alpha-GaN, (Ge<sub>Ga</sub> + V<sub>Ga</sub>) complex, charge 0, spin 1, about C1 symmetry, nucleus: Ga with 4 N at 1.93 to 1.96 Å, 3.33 Å from the atom with the most spin / PBEsol on HSE06 geometries / C<sub>Q</sub>(⁶⁹Ga) 10.8 MHz / net unpaired spin inside the atomic Voronoi polyhedron -0.001 electrons